Simulation summary

rutile TiO2/ZrO2 (100) superlattice, alternating 7 and 1 cation planes, zero stress, space group P2
functional: HSE06 on r²SCAN+rVV10 geometries
remark: not checked against measurements; the rutile cell can't hold a distortion that may lower it
calculated E_gap: 3.5 eV

ZrO2 in the antipolar Pbca structure, dual-substituted on the cation sublattice with 6.25% Y and 3.12% W, relaxed lattice parameters and positions (zero stress), one Zr29Y2WO64 SQS, no configurational averaging
functional: DFT (PBEsol)
remark: not checked against measurements
calculated E_gap (counting any defect levels): 2.6 eV

α-In2Se3-type single layer of AlGaSSe2 whose five atomic planes run Se, Al, S, Ga, Se from the bottom up, polar form: fourfold metal down, structure: reversed, fourfold metal up, lattice of the polar form
functional: HSE06 on r²SCAN+rVV10 geometries
remark: not checked against measurements; the polar form has no barrier to reversal
calculated E_gap: 2.2 eV

zincblende ZnO with 4.17% Si and 4.17% charge-compensating vacancies on the cation sublattice, relaxed lattice parameters and positions (zero stress), one Zn44Si2O48 SQS, no configurational averaging
functional: DFT-LDA
remark: the same calculation in HSE06 missed its lab check
calculated E_gap (counting any defect levels): 0.6 eV